Simulation summary

r2SCAN ΔSCF on r2SCAN+rVV10 geometries gives a surface O atom (bonded to H and Zn, and to Al of the adsorbate; donating an H bond to O; level with the adsorbate-free surface's top heavy atom) beside the adsorbed product of the step O-H* + AlMe3 → O-AlMe2* + CH4 on hydroxylated wurtzite ZnO(10-10) with 3.0 on-top OH, 3.0 μ-OH and 3.0 H2O per square nanometre (coverage 0.75 per nm²) (remark: its lab check passed, but had no case like this; the product may have lower forms) an EB(O 1s) (adsorbate-free surface E_vac = 0, calibrated to one experimental line) of 536.12 eV, an O 1s binding energy shift relative to the substrate peak of 1.17 eV, a ΔBE_initial(O 1s) vs. substrate peak of -0.15 eV and an O 1s XPS shift due to final-state effects, measured from the substrate's own peak of 1.32 eV. r2SCAN ΔSCF on r2SCAN+rVV10 geometries predicts that an O atom (in C10H14IrO4; bonded to C and Ir, and to Hf of the surface) of the adsorbed product of the step O-H* + Ir(acac)3 → O-Ir(acac)2* + Hacac on hydroxyl-covered monoclinic HfO2(-111) with OH densities of 2.3 nm⁻² (terminal) and 2.3 nm⁻² (bridging) (coverage 0.76 per nm²) (remark: its lab check passed, but had no case like this; the product may have lower forms) has an EB(O 1s) (adsorbate-free surface E_vac = 0, calibrated to one experimental line) of 537.71 eV, an O 1s binding energy shift relative to the substrate peak of 2.51 eV, a ΔBE_initial(O 1s) vs. substrate peak of 2.11 eV and an O 1s XPS shift due to final-state effects, measured from the substrate's own peak of 0.40 eV. HSE06 ΔSCF on r2SCAN+rVV10 geometries gives a surface O atom (bonded to 2 H and Ti; donating an H bond to Br, donating an H bond to O; 0.1 Å above the adsorbate-free surface's top heavy atom) beside reacted HBr (split into Br (with no bond to the surface) and H (on O)) on hydroxylated anatase TiO2(001), with 4.7 terminal OH per nm² (coverage 0.78 per nm²) (remark: its lab check passed, but had no case like this; the real surface's full reconstruction is left out; other products may be lower) an EB(O 1s) (adsorbate-free surface E_vac = 0, calibrated to one experimental line) of 537.51 eV and an O 1s binding energy shift relative to the substrate peak of 1.75 eV. HSE06 ΔSCF on r2SCAN+rVV10 geometries gives an O atom (bonded to O and Si of the surface) of adsorbed atomic O on α-cristobalite SiO2(101) with 4.9 Si-H per nm² (coverage 0.61 per nm²) (remark: its lab check passed, but had no case like this; at best metastable, as a reacted form is lower; a bond of the surface opens; less sure, as electrons probably drifted into a level that the hole pulls down) an EB(O 1s) (adsorbate-free surface E_vac = 0, calibrated to one experimental line) of 538.84 eV and an O 1s binding energy shift relative to the substrate peak of 1.21 eV. PBEsol ΔSCF on r2SCAN+rVV10 geometries gives a surface O atom (bonded to 2 Al, and to B of the adsorbate; 0.3 Å below the adsorbate-free surface's top heavy atom) beside intact adsorbed BCl3 on clean surface of Al2O3 in the amorphous phase (coverage 0.90 per nm²) (remark: its lab check passed, but had no case like this; one small patch, and a learned potential made the glass; at best metastable, as a reacted form is lower; a bond of the surface opens) an EB(O 1s) (adsorbate-free surface E_vac = 0, calibrated to one experimental line) of 538.14 eV and an O 1s binding energy shift relative to the substrate peak of 1.25 eV. PBEsol ΔSCF on r2SCAN+rVV10 geometries predicts that an O atom (bonded to C and Si) of intact adsorbed Si(OEt)4 on hydroxylated (-111) face of monoclinic-phase ZrO2 bearing 4.5 bridging OH groups per square nanometer (coverage 0.75 per nm²) (remark: its lab check passed, but had no case like this; a bond of the surface opens) has an EB(O 1s) (adsorbate-free surface E_vac = 0, calibrated to one experimental line) of 536.88 eV and an O 1s binding energy shift relative to the substrate peak of 2.05 eV. PBEsol ΔSCF on r2SCAN+rVV10 geometries gives a surface O atom (bonded to H and 5 Mg; donating 2 H bonds to O; level with the adsorbate-free surface's top heavy atom) beside reacted hexafluoroacetylacetone (enol) (split into C5HF6O2 (on Mg) and H (on O)) on MgO(100) (clean surface) (coverage 0.71 per nm²) (remark: its lab check passed, but had no case like this; other products may be lower) an EB(O 1s) (adsorbate-free surface E_vac = 0, calibrated to one experimental line) of 536.38 eV and an O 1s binding energy shift relative to the substrate peak of 2.34 eV.